DFT results

* In2Ga2S3Se (#160): HSE06+D3(BJ) compression modulus 37 GPa
* MgHgTe2 (#156): LDA+SOC compression modulus 42 GPa
* BaNiAs2 (#63): PBEsol compression modulus 78 GPa
* Zr3Pb (#63): SevenNet-0 (machine-learned potential) (remark: doubtful) compression modulus 102 GPa
* InLa2Zn3Al4 (P-4m2): HSE06 compression modulus 72 GPa
* In3PO7 (#160): PBEsol compression modulus 113 GPa
* lithium zinc phosphate (#82): PBEsol compression modulus 66 GPa
* wolframite-type gallium niobate: PBEsol compression modulus 204 GPa
* Ta2Pb (I4/mmm): PET-MAD-S 1.6 (machine-learned potential) compression modulus 133 GPa
* LaScSe2 (#160): PET-MAD-S 1.6 (machine-learned potential) compression modulus 76 GPa
* NaSrAlH6 (F-43m): PET-MAD-S 1.6 (machine-learned potential) compression modulus 30 GPa
* Cs2Y2CaMgSe6 (#38): PET-MAD-S 1.6 (machine-learned potential) compression modulus 22 GPa
* TaCoAl (Imma): MACE-MPA-0 (machine-learned potential) compression modulus 194 GPa
* Lu2ZrIn (#123): HSE06 compression modulus 68 GPa
* K2BaCdBiSb (#24): r²SCAN compression modulus 18 GPa
* Sc3Al2N5 (#139): r²SCAN compression modulus 223 GPa
* TaRu3AlZn (#139): PBEsol compression modulus 233 GPa
* Hf2OSe (#194): SevenNet-0 (machine-learned potential) (remark: doubtful: it relaxed to a cell whose proportions differ from the given one's by over 8%) compression modulus 181 GPa
* Sr2LiO2Br (#166): SevenNet-l3i5 (machine-learned potential) compression modulus 47 GPa
* AgNi7 (#123): EAM (force field) compression modulus 143 GPa
* orthorhombic copper germanium selenide: PET-OMAD-S (machine-learned potential) compression modulus 68 GPa
* BeCd2Hg2Se5 (#119): PET-OMat-S (machine-learned potential) compression modulus 47 GPa
* Ag2CdSnS2Se2 (#5): PET-OMat-S (machine-learned potential) compression modulus 46 GPa
* MgYPtGe2 (#119): PET-OMat-S (machine-learned potential) compression modulus 96 GPa
* CoAg5 (Cmmm): PET-OMat-S (machine-learned potential) (remark: not the ground state) compression modulus 99 GPa
* Cd3HgZn2Se6 (#156): Stillinger-Weber (force field) compression modulus 57 GPa
* PdPtS2 (I4122): LDA compression modulus 140 GPa
* Al2PAs (#31): PET-OMAD-S (machine-learned potential) compression modulus 75 GPa
* HgZn4SeTe4 (#8): Stillinger-Weber (force field) compression modulus 57 GPa
* Al7As2Sb5 (#160): PBEsol compression modulus 57 GPa
* Sc6GaN7 (R-3): PET-OMat-S (machine-learned potential) compression modulus 193 GPa
* NbTi2Mo5 (#139): PBEsol compression modulus 223 GPa